| Compound | Case | Functional | Remark | Result |
|---|---|---|---|---|
| H_O in a-InGaZnO4 (cooling rate 3 K/ps) | mean across sites | r2SCAN + transition-state theory | a learned potential made the glass; not checked against measurements; in r2SCAN it would probably ionise first at some sites | log10 of the lowest-barrier hop's rate per second (charge +1, from H on metal to a hydroxyl, at 100 °C) -2.6; log10 of the lowest-barrier hop's rate per second (charge +1, from H on metal to a hydroxyl, at 250 °C) 2.0; log10 of the lowest-barrier hop's rate per second (charge +1, from H on metal to a hydroxyl, at 400 °C) 4.6 |
| interstitial H in non-crystalline Ga-Zn oxide of metal ratio Ga:Zn = 2:1 | mean across sites | DD-PBE0 + transition-state theory with r2SCAN prefactors | a learned potential made the glass; not checked against measurements; in r2SCAN it would probably ionise first at some sites | log10 of the lowest-barrier hop's rate per second (charge -1, H moves among the metals, at 100 °C) 1.6; log10 of the lowest-barrier hop's rate per second (charge -1, H moves among the metals, at 250 °C) 4.9; log10 of the lowest-barrier hop's rate per second (charge -1, H moves among the metals, at 400 °C) 6.7 |
| an interstitial H2 molecule in amorphous In-Zn oxide (In:Zn = 1:2) | mean over sites beside voids | DD-PBE0 + transition-state theory with r2SCAN prefactors | a learned potential made the glass; not checked against measurements | log10 of the lowest-barrier hop's rate per second (charge 0, H2 moves to another place, at 100 °C) -2.9; log10 of the lowest-barrier hop's rate per second (charge 0, H2 moves to another place, at 250 °C) 1.5; log10 of the lowest-barrier hop's rate per second (charge 0, H2 moves to another place, at 400 °C) 3.9 |
| interstitial H2 in amorphous InGaZnO_x (In:Ga:Zn = 3:2:1) | averaged over void-adjacent sites | HISS + transition-state theory with r2SCAN prefactors | a learned potential made the glass; not checked against measurements | log10 of the lowest-barrier hop's rate per second (charge 0, H2 moves to another place, at 100 °C) -3.2; log10 of the lowest-barrier hop's rate per second (charge 0, H2 moves to another place, at 250 °C) 1.2; log10 of the lowest-barrier hop's rate per second (charge 0, H2 moves to another place, at 400 °C) 3.6 |